First-principles data

NiVO4 in No. 13 (at p = 3 GPa) was studied in PBEsol, where its magnetic moment equals 0.2 μB per atom.